{"formula": "OH-terminated α-cristobalite SiO2(101) with 4.9 single Si-OH groups per nm²", "case": "band of the rock of CH3 bonded to N (the highest in wavenumber of 3 such; 3 modes per cell) at the reacting site after the step Hf-O-H* + Hf(NMe2)4 → Hf-O-Hf(NMe2)3* + HNMe2 (earlier: HfCl4 binds at O-H and loses Cl as HCl, then H2O replaces the grafted group's Cl with OH, releasing HCl (three times)), 1.6 nm² surface cell", "xc": "rev-vdW-DF2", "remark": "not checked against measurements; the product may have lower forms", "infrared intensity I⊥ (per cell, field perpendicular to the surface plane) [km/mol]": 35}